PdCd2Au in No. 69 by TM (remark: doubtful: the cell and its end members may not have kept one structure) => energy relative to the composition-weighted average of PdAu3 and PdCd3 in their I4/mmm forms -108.4 meV atom⁻¹
Pd2Cd5Au in No. 65 by r2SCAN (remark: doubtful: the cell and its end members may not have kept one structure) => energy relative to the composition-weighted average of PdAu3 and PdCd3 in their I4/mmm forms -50.65 meV atom⁻¹